Calculated properties

Crystal; Symmetry; Theory; Formation energy per atom [eV atom⁻¹]
cubic Nb₇Bi; Im3̄m; r2SCAN; 0.03
triclinic CaZn(SCN)₄; P1; r2SCAN; -0.22
cubic AgPbF; F4̄3m; r2SCAN; -0.67
Zr3Ru3As2Se; P-62m; r2SCAN; -0.87
tetragonal HgTh₂N₂S₂; P4₂/nmc; HSE06; -1.55
VCO4; Cmm2; r2SCAN+D4; -1.89
tetragonal Hf₄In₅Al; P4/m; r2SCAN; -0.27
orthorhombic Th₃GeC; Cmcm; r2SCAN; -0.55
monoclinic Nb₂WSe₄Br₂; Cm; r2SCAN+rVV10; -0.91
Mg3Pd2AgH3; Pmmm; r2SCAN; -0.33
tetragonal AuPbBi; I4mm; r2SCAN+rVV10; 0.03
tetragonal SrZnBi₂; I4/mmm; r2SCAN; -0.53
monoclinic ZnNBr₂; P2/m; r2SCAN+D4; -0.63
Tl3MoO3F3; R3; r2SCAN; -2.00
ReO2F2; P4/mmm; r2SCAN+rVV10; -2.01
cubic Ba₂ZrTiO₆; Fm3̄m; HSE06; -3.32
trigonal LiMg₂SbTe; P3m1; r2SCAN+rVV10; -0.77
cubic Ni₂CuBe; Fm3̄m; r2SCAN; -0.12
hexagonal Pb₃SnSiSe₇; P6₃; r2SCAN; -0.56
cubic BaPtGa; P2₁3; r2SCAN; -0.92
orthorhombic HgI₄; C222; r2SCAN+rVV10; -0.11
tetragonal Ca₃LaPd₄N₄; P4/mmm; r2SCAN+rVV10; -0.74
orthorhombic LiInSe; Aem2; r2SCAN; -0.80
rhombohedral YAlCO; R3̄m; r2SCAN+rVV10; -1.88